First-principles data

Calculations on an O atom (of a hydroxyl; neighbours Zn at 2.06 Å (which has 4 O), In at 2.23 Å (5 O), In at 2.42 Å (6 O); H at 0.978 Å; 0.98 Å from the defect) at interstitial H (charge +1; as a hydroxyl; nearest metals Zn at 2.5 Å, In at 2.7 Å, In at 2.8 Å, In at 3.2 Å and In at 3.2 Å) in a-In–Ga–Zn–O with cation ratio In:Ga:Zn = 2:1:1 with r2SCAN meta-GGA (remark: such values missed their lab check; a learned potential made the glass) yield a nuclear quadrupole coupling constant C_Q of ¹⁷O of -5.68 MHz and an EFG asymmetry parameter η of 0.16. With r2SCAN meta-GGA, we obtain for a Ga atom (bonded to 4 O; 3.20 Å from the defect) at interstitial H (charge -1; as a hydroxyl; nearest metals In at 2.6 Å, In at 2.6 Å, In at 3.2 Å, Ga at 3.2 Å and In at 3.3 Å) in non-crystalline In-Ga oxide of metal composition In:Ga = 3:1 (remark: not checked against measurements; a learned potential made the glass; it may ionize in a larger cell; metals trap two of the electrons, and in HSE06 such forms are almost never as stable as charge +1; without the cell's charged background, about 0.2 eV higher per unit of positive charge; with the core hole its sign may differ) a Ga 1s binding energy shift in the initial-state approximation, relative to the Ga mean in the pristine film of -0.17 eV and a Ga 1s binding energy shift in the initial-state approximation, relative to the same atom without the defect of 0.10 eV. With r²SCAN+rVV10//rev-vdW-DF2, we obtain for the reaction Mo(cyclo[CCHCHCHCHCH])* → Mo* + cyclo[CCHCHCHCHCH]* on Mo(321) precovered with 7.2 C per nm² (1.11 nm² cell) (remark: the same calculation in rev-vdW-DF2 missed its lab check on clean surfaces' barriers; the surface itself rearranges; the layer rearranges into a higher form than its reference, and a lower one may exist; the barrier may be far too high, as the path may not begin at the reactant's lowest pose) an energy barrier for the surface reaction from the adsorbed initial state of 1.47 eV and an activation energy of the reverse reaction from the separately adsorbed products of 1.75 eV. With DD-r²SCAN, we obtain for an As dopant on a Si site (As_Si) in low quartz (SiO2) (net spin 1 μB at charge 0 and 0 μB at charge -1) (remark: one charge is never the lowest (negative U); such values missed their lab check) a relaxation energy in charge state 0, from the equilibrium geometry of charge state -1 of 1.72 eV, a Huang–Rhys factor on the q = 0 potential energy surface, starting from the q = -1 structure of 44, an effective phonon energy ħΩ in charge state 0, along the 0/-1 configuration coordinate of 34 meV, a relaxation energy in charge state -1, from the equilibrium geometry of charge state 0 of 2.02 eV, a Huang–Rhys factor on the q = -1 potential energy surface, starting from the q = 0 structure of 47 and an effective phonon energy ħΩ in charge state -1, along the 0/-1 configuration coordinate of 38 meV. Calculations on the band of the bend of H bonded to Ge and Si (mixed with the bend of GeH bonded to two Si; the lower in wavenumber of 2 such; one mode per cell) at the reacting site after the step H* + H* → H2(g) (with both atoms from the first of two neighbouring top atoms that aren't dimerised (SiH-H and GeH-H); each site atom also has an outer H) on Si(001)(2×1)-H (2.4 nm² cell) with r²SCAN+rVV10 (remark: not checked against measurements; this method's intensities are noisy on Si and Ge, and weak ones by twofold or more; the product may have lower forms) yield an integrated IR absorption intensity per cell, polarised along the surface normal of 0.3 km/mol. Calculations on interstitial O (O_i) in wurtzite CdS in P63mc with HSE06 hybrid DFT yield an O–S nearest-neighbour bond length for charge +1 of 1.56 Å and an O–S nearest-neighbour bond length for charge 0 of 1.63 Å. Calculations on Au_1 on Ir(111) (unreacted with the surface) with RPBE (remark: the same calculation in r2SCAN+rVV10 missed its lab check) yield a −E_ads, relative to the free atom (positive for stable adsorption) of 2.42 eV. With LAK on r²SCAN geometries, we obtain for an O atom (bonded to 1 In, 1 Ga and 1 Zn; 3.22 Å from the defect) at an O vacancy holding one H (charge +1; as H on metal; the missing O was bonded to 2 In and 1 Ga; nearest metals In at 2.1 Å, In at 2.2 Å, Ga at 2.9 Å, Zn at 3.8 Å and Zn at 4.1 Å) in low-density a-InGaZnO4 (ρ = 5.53 g/cm³) (remark: such values missed their lab check; a learned potential made the glass) a nuclear quadrupole coupling constant C_Q of ¹⁷O of -5.01 MHz. With transition-state theory with Eckart tunneling on PBE0-D3(BJ)//ωB97X-D3(BJ), we obtain for AlF3 + CH3 → AlF2 + CH3F (abstraction, gas phase) a log10 rate constant (cm3 molecule-1 s-1, 100 °C, high-P limit) of -37.1, a log10 rate constant (cm3 molecule-1 s-1, 200 °C, high-P limit) of -31.8, a log10 rate constant (cm3 molecule-1 s-1, 300 °C, high-P limit) of -28.4 and a log10 rate constant (cm3 molecule-1 s-1, 400 °C, high-P limit) of -25.9. Calculations on ThSi2-type YSi2 (r2SCAN structure) with r2SCAN meta-GGA yield a G/A (ballistic) across (001) of 0.652 ×10¹⁵ S/m², a G/A (ballistic) across (100) of 0.543 ×10¹⁵ S/m², a G/A (ballistic) across (110) of 0.573 ×10¹⁵ S/m², a G/A (ballistic) across (101) of 0.557 ×10¹⁵ S/m² and a G/A (ballistic) across (111) of 0.580 ×10¹⁵ S/m². With PBEsol on rescaled r²SCAN geometries, we obtain for the F-F pair (F on Cu's site) in Cu in Fm-3m (108-site supercell) (remark: not checked against measurements; the two sharing one site, which wasn't tried, may be lower; only an order of magnitude, with no vibrational entropy) a log10 of the equilibrium association constant K = [XY]/([X][Y]) in dilute solution at 100 °C (pair and free-solute concentrations per host atom) of 5.8 and a log10 of the equilibrium association constant K = [XY]/([X][Y]) in dilute solution at 400 °C (pair and free-solute concentrations per host atom) of 2.6. With HSE06-D3(BJ)//r²SCAN+rVV10, we obtain for the reaction Sn(hfac)2* + F* + Hhfac(g) → Sn(hfac)3* + HF(g) at a top Sn atom (originally bonded to 6 F) on (001)-oriented SnF4 surface (1.65 nm² cell) (remark: not checked against measurements; a state may be metastable; crowded by its periodic images) a reaction energy of the ligand uptake step of 1.03 eV. With r²SCAN-D4//PBE0-D3(BJ), we obtain for the gas-phase reaction Al(Me-amd)3 → Al(Me-amd)2 + Me-amd (Me-amd: N,N'-dimethylacetamidinato) (remark: not checked against measurements) a bond dissociation enthalpy, ΔH_298 of 429.7 kJ/mol. With harmonic transition-state theory on optB88-vdW//rev-vdW-DF2, we obtain for Al(CH3)I2_ads → Al(CH3)I_ads + I_ads on aluminum-terminated Al3Ti(110) (remark: the same calculation in rev-vdW-DF2 missed its lab check on barriers) a log10 of the rate constant of the forward reaction in s⁻¹ at 200 °C of 11.9, a log10 of the rate constant of the forward reaction in s⁻¹ at 300 °C of 12.0, a log10 of the rate constant of the forward reaction in s⁻¹ at 400 °C of 12.0, a log10 of the backward rate constant in site⁻¹ s⁻¹ at 300 °C and unit coverages of 12.2 and a log10 of the reactive sticking probability at 300 °C of 0.0. With LDA on r²SCAN+rVV10 geometries, we obtain for Sc in place of Al paired with Sc in place of Al at the 180° domain wall on (21-30) in wurtzite AlN (an IDB* with a kink every 2½ cells, whose step moves those kinks, charge 0, defect at (0.333, 0.667, 0) and (-0.667, -0.333, 0) of the non-polar parent's cell, one defect per 82 Å² of wall) (remark: not checked against measurements) a binding energy of the defect to the domain wall, positive for attraction of 0.070 eV and a magnitude of the defect energy difference between the two domains of 0.000 eV. Calculations on an isolated system of one neutral molybdenum atom and one neutral lanthanum atom (lowest electronic state found, relative to the separate atoms) with scalar-relativistic Hartree-Fock (remark: not checked against measurements) yield a two-body interaction energy at 0.35 Å separation of 8863.6 eV, a two-body interaction energy at 0.4 Å separation of 6110.2 eV, a two-body interaction energy at 0.45 Å separation of 4402.7 eV, a two-body interaction energy at 0.5 Å separation of 3263.0 eV, a two-body interaction energy at 0.6 Å separation of 1857.0 eV and a two-body interaction energy at 0.7 Å separation of 1076.5 eV. Calculations on gadolinium-doped wurtzite AlN (33.3% of cation sites) (stress-free, one quasi-random Al32Gd16N48 cell) with r²SCAN+rVV10 yield a cell volume normalised by the number of cation sites of 25.44 Å3, a c/a axial ratio of 1.563 and a ⟨u⟩ of 0.3894. With rev-vdW-DF2, we obtain for the PtSi(011) slab with one Hf atom substituted at the Pt site 1.0 Å below its Si-terminated surface (axes b < a < c) (remark: this method missed its lab check on pure metals) a substitution energy of Hf for Pt relative to bulk Hf and bulk Pt of 0.73 eV and a segregation energy relative to the equivalent site 4.0 Å below the surface (negative if this site is favored) of 0.06 eV. Calculations on one impact of a neutral 6.8 eV Xe atom on Pt(111) without adsorbates (incident at 45° from the normal, on a line that passes 0.92 Å from Pt at the top and 1.05 Å from Pt at the top, slab at 0 K, at the moment of the greatest force on the projectile) with r²SCAN+rVV10 on r²SCAN geometries (remark: not checked against measurements; one trajectory, not a mean) yield a system potential energy measured from that of the unperturbed target and the free projectile of 2.98 eV. With unimolecular rate theory on ωB97M-V//PBE0-D3(BJ), we obtain for gaseous CH2CCCCH2 (10 Pa in 100 Pa of N2) (remark: this method missed its lab check on main-group rates; faster routes may be missing) a log10 of an upper bound on the total one-step unimolecular decomposition rate in s⁻¹ at 100 °C of -30.3, a log10 of an upper bound on the total one-step unimolecular decomposition rate in s⁻¹ at 200 °C of -20.2, a log10 of an upper bound on the total one-step unimolecular decomposition rate in s⁻¹ at 300 °C of -13.7, a log10 of an upper bound on the total one-step unimolecular decomposition rate in s⁻¹ at 400 °C of -9.0 and a temperature where the upper bound to the summed rate of one-step unimolecular decomposition pathways equals 0.01 s⁻¹ of 650 °C. Calculations on the aqueous equilibrium [Ru(C4H4O6)(H2O)4]⁺ ⇌ [Ru(C4H3O6)(H2O)3] + H2O + H⁺ (ligand, in any protonation state: L-tartrate) with r²SCAN-D4/SMD//B3LYP-D4 with 12 explicit outer waters (remark: the same calculation in ωB97M-V/SMD missed its lab check; the method's mean absolute error on like measurements is 2.6 log units) yield an acid dissociation constant (pKa) at 25 °C of 2.0. Calculations on an H atom (of a hydroxyl; nearest O at 0.981 and 1.78 Å; its O has In at 2.07 Å (which has 4 O), In at 2.18 Å (5 O)) at interstitial H (charge +1; as a hydroxyl; nearest metals In at 2.6 Å, In at 2.7 Å, Ga at 2.8 Å, In at 2.8 Å and Ga at 2.9 Å) in non-crystalline In-Ga oxide of metal composition In:Ga = 1:1 with r2SCAN meta-GGA (remark: such values missed their lab check, which had only other elements; a learned potential made the glass) yield a nuclear quadrupole coupling constant C_Q of ²H of 0.240 MHz and an EFG asymmetry parameter η of 0.07. With r²SCAN+rVV10 on rescaled r²SCAN geometries, we obtain for the V_Al–F complex in NbAl3 in I4/mmm (the lowest of the inequivalent Al sites, F next to 1 Al and 2 Nb, including the vacancy's formation, F taken from HF with release of H2, removed Al referred to the pure element) (remark: not checked against measurements) an energy of solution ΔE_sol (ZPE not included) of 3.01 eV and an energy of solution corrected for zero-point vibrations using r2SCAN frequencies of 2.95 eV. With B2GP-PLYP-D3(BJ)//ωB97X-D3(BJ), we obtain for the gas-phase dissociative ionization e⁻ + As(NMe2)2 → As(NMe2)⁺ + NMe2 + 2 e⁻ (remark: not checked against measurements; spin-contaminated) a thermochemical threshold E_th(0 K) of 9.18 eV. With r²SCAN-D4//ωB97X-D3(BJ), we obtain for the gas-phase dissociative ionization e⁻ + butyrolactone → C4H5O2⁺ (SMILES O=C1[CH]CCO1) (rearranged) + H + 2 e⁻ (parent molecule: γ-butyrolactone) a thermochemical threshold E_th(0 K) of 12.24 eV. With r²SCAN+rVV10, we obtain for the reaction [CHO2]* + Mo(CO)6 → [CHO2]Mo(CO)5* + CO at a full inhibitor layer of HCOOH (bound by HCOOH + OH* → CHO2* + H2O; 4.5 per nm²) on amorphous Al2O3 with 7.2 OH per nm² (1.11 nm² cell) (remark: one patch of a glass that a learned potential made; the slab has a lower form) a transition-state Bader charge of the reacting O atom of -1.25 e, a transition-state Bader charge of the reacting Mo atom of 1.49 e and a transition-state Bader charge of the reacting C atom of 1.10 e. Calculations on a single Ru impurity atom in a borosilicate glass of composition four B to 15 Si (charge +3, mean over cells' lowest sites) with r2SCAN meta-GGA (remark: the glass is a bond-switching model) yield a Bader effective charge of Ru, positive for electron loss of 1.56 e and a total spin magnetic moment of 1 μB. With HSE06 hybrid DFT, we obtain for the N dopant at the O site of amorphous In-Ga-O with cation ratio In:Ga = 1:2 (at an O site originally bonded to Ga at 1.79 Å, Ga at 1.83 Å) (remark: a learned potential made the glass; not checked against measurements, and a related check on crystals missed; the RPA puts such levels lower in energy; one site in one model) a (-/+) charge transition level below the CBM of 0.90 eV. Calculations on I on Te's site in free-standing monolayer 2H-MoTe2 with HSE06 hybrid DFT (remark: the spin is unsure; may be a broken-symmetry spin state; such sites, shapes and spins missed their lab check) yield a μ_spin, net, at charge -1 of 2 μB. With r²SCAN+rVV10, we obtain for a free-standing (100)-cut slab of CaF₂-type CeO2 (Fm-3m) containing 6 cation planes (with 1 NH3 taken up on each face per 29 Å² cell) (remark: not checked against measurements; sensitive to the arrangement of H) a magnitude of the vacuum-level offset between the two faces of 0.00 eV and an ionisation energy minus that of the adsorbate-free film (taken from the bulk valence band edge, mean of both sides) of -1.19 eV. Calculations on a Zn vacancy (V_Zn) in wurtzite ZnO in P63mc (charge -1, spin 1/2, about Cs symmetry, nucleus: Zn with 4 O at 1.92 to 2.01 Å, 2.01 Å from the atom with the most spin) with HSE06 hybrid DFT (remark: the isotropic part lacks core polarization) yield an isotropic hyperfine coupling constant of ⁶⁷Zn of -17.7 MHz and an axial component (A∥ − A_iso)/2 of the ⁶⁷Zn hyperfine tensor of 2.20 MHz. With r²SCAN+rVV10//rev-vdW-DF2, we obtain for Ru(acac)2(ads) on Ru(10-15) (acac: acetylacetonate) (remark: the same calculation in rev-vdW-DF2 missed its lab check) an energy of formation from Ru(s), CH4(g), H2O(g) and H2(g) of 7.58 eV.